Compound & Space group & Functional & Result \\
\hline
La3Ga2Sn2 & Immm, no. 71 & r2SCAN & electrons per atom (filled shells, La 5d) 2.1; band centre from the Fermi level (filled shells, La 5d) -1.64 eV; electrons per atom (filled shells, La 4f) 0.1; band centre from the Fermi level (filled shells, La 4f) -1.45 eV; electrons per atom (filled shells, Ga 4s) 1.0; band centre from the Fermi level (filled shells, Ga 4s) -6.82 eV \\
LaCuF6 & R-3, no. 148 & r2SCAN & electrons per atom (filled shells, F 2p) 5.5; band centre from the valence band top (filled shells, F 2p) -1.68 eV \\
Na2S2O6·2H2O & Pnma, no. 62 & r2SCAN & electrons per atom (filled shells, H 1s) 0.4; band centre from the valence band top (filled shells, H 1s) -6.14 eV; electrons per atom (filled shells, S 3p) 1.8; band centre from the valence band top (filled shells, S 3p) -6.13 eV; electrons per atom (filled shells, O 2p) 4.9; band centre from the valence band top (filled shells, O 2p) -2.64 eV \\
LaYPS & R3m, no. 160 & r2SCAN & electrons per atom (filled shells, S 3p) 4.7; band centre from the Fermi level (filled shells, S 3p) -4.74 eV \\
YIr3B2 & P6/mmm, no. 191 & r2SCAN & electrons per atom (filled shells, Y 4d) 2.0; band centre from the Fermi level (filled shells, Y 4d) -3.26 eV; electrons per atom (filled shells, Ir 5d) 7.8; band centre from the Fermi level (filled shells, Ir 5d) -3.73 eV; electrons per atom (filled shells, B 2p) 2.5; band centre from the Fermi level (filled shells, B 2p) -5.08 eV \\
Nb2Ir2In & P4/mbm, no. 127 & r2SCAN & electrons per atom (filled shells, Nb 4d) 4.2; band centre from the Fermi level (filled shells, Nb 4d) -3.05 eV; electrons per atom (filled shells, Ir 5d) 7.9; band centre from the Fermi level (filled shells, Ir 5d) -3.55 eV; electrons per atom (filled shells, In 5s) 1.1; band centre from the Fermi level (filled shells, In 5s) -6.50 eV \\
Sc2Ir3In & P-3m1, no. 164 & r2SCAN & electrons per atom (filled shells, In 5p) 2.3; band centre from the Fermi level (filled shells, In 5p) -4.12 eV \\
KInZrCl6 & P-31c, no. 163 & r²SCAN+rVV10 & electrons per atom (filled shells, K 3p) 6.0; band centre from the valence band top (filled shells, K 3p) -12.56 eV; electrons per atom (filled shells, In 5s) 1.9; band centre from the valence band top (filled shells, In 5s) -1.93 eV; electrons per atom (filled shells, In 5p) 0.7; electrons per atom (filled shells, Zr 4d) 2.4 \\
Ca6As2PI3 & C2/m, no. 12 & r²SCAN+rVV10 & electrons per atom (filled shells, As 4s) 1.8; band centre from the valence band top (filled shells, As 4s) -8.96 eV; electrons per atom (filled shells, As 4p) 5.0; band centre from the valence band top (filled shells, As 4p) -0.74 eV; electrons per atom (filled shells, P 3p) 5.0; band centre from the valence band top (filled shells, P 3p) -0.90 eV \\
Cs4RbKAs2 & P-6m2 & r²SCAN+rVV10 & electrons per atom (filled shells, As 4s) 1.8; band centre from the valence band top (filled shells, As 4s) -8.40 eV; electrons per atom (filled shells, As 4p) 4.8; band centre from the valence band top (filled shells, As 4p) -0.42 eV \\
Y3Pd4Ge4 & Immm, no. 71 & r2SCAN & electrons per atom (filled shells, Ge 4p) 3.0; band centre from the Fermi level (filled shells, Ge 4p) -3.11 eV \\
Y3Ni4In4 & Immm, no. 71 & r2SCAN & electrons per atom (filled shells, In 5p) 2.3; band centre from the Fermi level (filled shells, In 5p) -2.95 eV \\